Simulation summary

- orthorhombic Mg1 S3 Zn2 (Pmn2_1), lattice parameters set to MgCd2S3 values: HSE06@PBE calculated minimum vertical band gap 2.794 eV
- orthorhombic Co1 Mn1 Pd2 (Pmmm), uniaxial strain ∥ [001]: +1%: WC net spin moment 1.59 Bohr magnetons per atom
- orthorhombic Gd1 Ni10 Y1 (Pmmm): PBE+U enthalpy of formation -0.31 eV atom⁻¹
- tetragonal As2 Li2 Mg3 S1 (P4/mmm): DFT (PBE) DOS near EF (about ±0.2 eV) 0.188 states/eV per atom
- monoclinic O10 P4 Sb1 Ta1 (Pc), (010) plane strained biaxially by -1.5%: DFT (PBE) volume per atom 15.2 Å^3/atom
- tetragonal Si1 Ta2 (I4/mcm), (100) plane strained biaxially by +2%: MACE-MPA-0 (machine-learned potential) softest optical mode frequency at q = 0 (negative if unstable) 84.92 cm⁻¹
- BiAlS3 (R3c): PBEsol+D3 calculated minimum vertical band gap 1.773 eV
- monoclinic N3 V1 Zr2 (C2/m), (001) plane strained biaxially by +1%: DFT (PBEsol) volume per atom 11.1 Å^3/atom
- Sr2ZrGeO6 (Fm-3m): rigid-ion Morse (force field) volume per atom 12.6 Å^3/atom
- Ga2AlN3 (I-4m2): DFT (LDA) electron effective mass m* 0.23 m0
- tetragonal C2 Hf1 O8 Zr1 (I-4m2), pressure: 1.5 GPa: DFT (PBE) calculated minimum vertical band gap 4.600 eV
- Sn3S2Se4 (R3), at 1.5 GPa: PBE+D3(BJ) volume per atom 23.5 Å^3/atom
- cubic Fe1 S3 Y1 (Pm-3m): PET-OMat-S (machine-learned potential) volume per atom 18.4 Å^3/atom
- orthorhombic Mo1 Nb1 Si4 (Cmmm): RPBE (remark: doubtful: it includes the strain energy of another functional's geometry) enthalpy of formation -0.43 eV atom⁻¹
- tetragonal Pb1 Se5 Sn4 (I4/mmm): DFT (LDA) calculated bandgap energy 0.00 eV
- rhombohedral Ge1 N4 Si2 (R3m), pressure: 4 GPa: TPSS volume per atom 8.7 Å^3/atom
- Co3GaSnS2 (R-3m): PET-OMat-S (machine-learned potential) softest optical mode frequency at q = 0 (negative if unstable) 85.80 cm⁻¹
- tetragonal Ag1 Bi1 K2 Sb2 (P-4m2): RPBE (remark: doubtful) DOS near EF (about ±0.2 eV) 0.162 states/eV per atom
- orthorhombic Cu3 Nb1 S2 Se2 (Cmm2), (001) plane strained biaxially by -0.5%: GLLB-SC (remark: doubtful) electron effective mass m* 1.13 m0
- TaNbCl8 (P422): PET-OMat-S (machine-learned potential) softest optical mode frequency at q = 0 (negative if unstable) -125.1 cm⁻¹
- NaAg3Li4S4 (P-43m): DFT (PBE) volume per atom 18.5 Å^3/atom
- AuCuSn8 (C222), -0.5% biaxial strain in the (001) plane: SevenNet-l3i5 (machine-learned potential) volume per atom 25.4 Å^3/atom
- rhombohedral Bi2 Fe1 Ni1 O6 (R3), uniaxial strain ∥ [0001]: +1.5%: SevenNet-l3i5 (machine-learned potential) volume per atom 12.9 Å^3/atom
- trigonal Hf1 Se1 Te1 (P3m1): MACE-MPA-0 (machine-learned potential) (remark: doubtful: it includes the strain energy of another functional's geometry) enthalpy of formation -1.09 eV atom⁻¹